Computed values

Q: What does DFT (PBEsol) give for a (100) surface slab of TiAu (~14 Å thick)?
A: The unit-cell edge length a is 2.866 Å, the cell parameter along the b axis is 4.924 Å, the mean distance to the closest neighbouring atom is 2.767 Å and the thickness d from the bottommost to the topmost atom is 11.57 Å.

Task: estimate the TASK result for a 2D form of CoSeBr (Pmmn, No. 59) (2-layer stack).
Answer: magnetic moment per atom 0.03 μB per atom

Task: estimate the r²SCAN+rVV10 result for the (001) surface of NiSb2 (Pa-3) (12.4 Å film).
Answer: WF 4.08 eV

Task: estimate the r2SCAN meta-GGA result for a neutral Ag-on-Y antisite in YAg5 (F-43m) (24-atom cell).
Answer: density of electronic states g(E) within roughly 0.4 eV on either side of the Fermi level 0.423 states/eV per atom